Computed values

With WC, we obtain for TiSi (space group Cmmm) (+2% biaxial strain in the (001) plane) a density of states within about 0.2 eV of the Fermi level of 0.604 states/eV per atom.
With DFT (PBE), we obtain for rhombohedral W4Re (space group R-3m) a density of states within about 0.2 eV of the Fermi level of 0.657 states/eV per atom.
Calculations on Pt2Al3 (space group P-3m1) (at 8 GPa) with revTPSS yield a density of states within about 0.2 eV of the Fermi level of 0.170 states/eV per atom.
With DFT (PBEsol), we obtain for cubic strontium molybdate(IV) (space group Pm-3m) (at the lattice parameters of BaMoO3) a density of states within about 0.2 eV of the Fermi level of 0.374 states/eV per atom, a shear modulus (Hill average) of 74.83 GPa, a Young's modulus (Hill average) of 195.2 GPa, an elastic constant C11 of 296.8 GPa, an elastic constant C12 of 100.6 GPa and an elastic constant C44 of 62.36 GPa. In the lab, unstrained SrMoO3 (cubic perovskite, Pm-3m) shows a shear modulus of 70 GPa.
With DFT (PBE), we obtain for tetragonal Cu3Br2I (space group I4/mmm) (remark: doubtful) a density of states within about 0.2 eV of the Fermi level of 0.216 states/eV per atom.
Calculations on rhombohedral HfZrC2 (space group R-3m) (pressurized to 10 GPa) with DFT (PBE) yield a density of states within about 0.2 eV of the Fermi level of 0.145 states/eV per atom.
Calculations on tetragonal MoW2 (space group I4/mmm) with PBE+SOC yield a density of states within about 0.2 eV of the Fermi level of 0.495 states/eV per atom and a mean Fermi velocity of 7.122 10⁵ m/s.
Calculations on Zr2As3Se (space group P4mm) with DFT-LDA yield a density of states within about 0.2 eV of the Fermi level of 0.213 states/eV per atom.
Calculations on orthorhombic ZrHfN (space group Pmn21) with r2SCAN meta-GGA yield a density of states within about 0.2 eV of the Fermi level of 0.407 states/eV per atom.
Calculations on tetragonal Fe2Co3Ni3 (space group P4mm) with DFT (PBEsol) yield a density of states within about 0.2 eV of the Fermi level of 0.812 states/eV per atom, a spin polarisation near the Fermi level of -52.84 % and a largest spin moment on one atom of 2.690 μB.
With LAK, we obtain for hexagonal Mo2NbN3 (space group P-6) a density of states within about 0.2 eV of the Fermi level of 0.783 states/eV per atom.
With DFT-LDA, we obtain for Ge3C (space group P3m1) (-0.8% biaxial strain in the (0001) plane) a density of states within about 0.2 eV of the Fermi level of 0.211 states/eV per atom.
Calculations on orthorhombic NbMoO5 (space group Amm2) with DFT (PBE) yield a density of states within about 0.2 eV of the Fermi level of 0.302 states/eV per atom, a spin polarisation near the Fermi level of -5.51 % and a largest spin moment on one atom of 0.384 μB.
With DFT (PBEsol), we obtain for cubic perovskite CaNbO3 (remark: doubtful) a density of states within about 0.2 eV of the Fermi level of 0.235 states/eV per atom.
Calculations on BiNbSe4 (space group P-6m2) with r2SCAN+rVV10 yield a density of states within about 0.2 eV of the Fermi level of 0.807 states/eV per atom.
Calculations on tetragonal Fe5Co4Pt (space group P4/mmm) with optB88-vdW yield a density of states within about 0.2 eV of the Fermi level of 0.777 states/eV per atom, a spin polarisation near the Fermi level of -59.08 % and a largest spin moment on one atom of 2.777 μB.